First-principles data

According to DFT-PBEsol, SnSSe [I212121] (remark: without LO-TO splitting) has a top zone-centre optical mode of 327 1/cm. At the MACE-MPA-0 (machine-learned potential) level, CaBi$_{2}$SnO$_{6}$ [R3, no. 146] (uniaxial strain ∥ [11$\bar{2}$0]: -0.5%) shows a mean atomic volume of 15.3 Å3/atom. According to TM, La3Y3Zn3Al2Ga [Imm2] (remark: doubtful: it includes the strain energy of another functional's geometry) has a LaYZnAl–LaYZnGa mixing energy (F$\bar{4}$3m endmembers as reference) of -0.701 meV/atom. According to DFT-r2SCAN, Mg$_{2}$CdHg$_{4}$S$_{7}$ [R3m, no. 160] has a mass per unit volume of 5.645 g cm⁻³, a mean NN distance of 2.513 angstrom, an a of 4.139 angstrom, a c of 70.67 angstrom and a mean distance between the sulfur site and the 4 closest atoms of 2.532 angstrom. At the LDA+U level, ZnCd$_{4}$SSe$_{4}$ [Imm2, no. 44] shows a calculated bandgap energy of 0.46 eV. At the TM level, YTiN [P4/nmm] shows a near-Fermi-level density of states (DOS, window half-width ≈ 0.2 eV) of 0.757 states/eV per atom. At the DFT-PBEsol level, Nb3V2Cr [P2/m] shows a near-Fermi-level density of states (DOS, window half-width ≈ 0.4 eV) of 1.396 states/eV per atom. According to DFT-HSE06, SrNiZn$_{2}$ [R3m, no. 160] (in the SrNiCu$_{2}$ lattice) has a near-Fermi-level density of states (DOS, window half-width ≈ 0.2 eV) of 0.410 states/eV per atom and an average electron speed at the Fermi level of 7.123 10⁵ m/s. According to DFT-r2SCAN, Sc$_{4}$AlGa$_{3}$ [Cm, no. 8] (at a pressure of 5 GPa) (remark: doubtful: two programs disagree under PBEsol) has a largest Al–ligand distance in the first coordination shell of 3.028 angstrom. According to PET-MAD-S 1.6 (machine-learned potential), RbBrF$_{2}$ [P6$_{3}$/mmc, no. 194] has a c$_{11}$ of 27.90 GPa, a c$_{12}$ of 13.89 GPa, a c$_{13}$ of 14.59 GPa, a c$_{33}$ of 23.04 GPa and a c$_{44}$ of -1.66 GPa. According to DFT-PBEsol, Li$_{6}$NI$_{3}$ [P$\bar{3}$m1, no. 164] has a softest optical mode frequency at q = 0 (negative if unstable) of 44.29 1/cm, a mean electronic dielectric constant ε$_{∞}$ of 4.750, a direction-averaged n(0) of 2.179 and a birefringence Δn (n$_{e}$ − n$_{o}$) of 0.018. At the rVV10 level, V2TeSe3 [P-3m1] (remark: doubtful: the cell and its end members may not have kept one structure) shows a VTe$_{2}$–VSe$_{2}$ mixing energy (P$\bar{3}$m1 endmembers as reference) of 1.837 meV/atom.